First-principles data

Task: estimate the MACE-MPA-0 (machine-learned potential) result for FeCrSi2 (P2_1).
Answer: formation energy -0.38 eV/atom

Q: What does PBEsol give for Sn3SiO8 (R-3) (remark: doubtful: it includes the strain energy of another functional's geometry)?
A: The formation energy is -1.81 eV/atom.

Task: estimate the PET-OMAD-S (machine-learned potential) result for C49 HfGe2.
Answer: formation energy -0.57 eV/atom

Task: estimate the PBE result for PdSeS (P21/c) (remark: doubtful: it includes the strain energy of another functional's geometry).
Answer: formation energy -0.21 eV/atom

Q: What does PET-OMat-S (machine-learned potential) give for PtCdSb3 (I4mm) (remark: doubtful: it includes the strain energy of another functional's geometry)?
A: The formation energy is 0.08 eV/atom.

Task: estimate the PBE result for CsKSnCl6 (F-43m).
Answer: formation energy -1.53 eV/atom

Task: estimate the PW91 result for Zr3WCo2Si3 (Amm2).
Answer: formation energy -0.73 eV/atom

Q: What does revTPSS give for TiSiO4 (Cmmm) (remark: doubtful: it includes the strain energy of another functional's geometry)?
A: The formation energy is -2.81 eV/atom.

Task: estimate the MACE-MPA-0 (machine-learned potential) result for Pd3PtGe2Si2 (Pm).
Answer: formation energy -0.52 eV/atom

Q: What does PBEsol give for CuGaO2 (Pna21)?
A: The formation energy is -1.21 eV/atom.

Q: What does PBEsol give for HfZr3Se4S4 (C2) (remark: doubtful: it includes the strain energy of another functional's geometry)?
A: The formation energy is -1.32 eV/atom.

Q: What does LDA give for Hf4Zr2C3N3 (C2/m)?
A: The formation energy is -1.49 eV/atom.

Q: What does LAK give for Mg3P2 (P-3m1) (remark: doubtful: it includes the strain energy of another functional's geometry)?
A: The formation energy is -0.72 eV/atom.
Experimentally, Mg3P2 (Ia-3) has a formation enthalpy of -464 kJ/mol (298 K).

Task: estimate the PET-OMat-S (machine-learned potential) result for Hf2Nb3CN4 (Cm).
Answer: formation energy -1.22 eV/atom

Q: What does PET-OMat-S (machine-learned potential) give for CoCu (C2/m)?
A: The formation energy is 0.13 eV/atom.

Q: What does SevenNet-l3i5 (machine-learned potential) give for ScGaIn2O6 (R3)?
A: The formation energy is -2.09 eV/atom.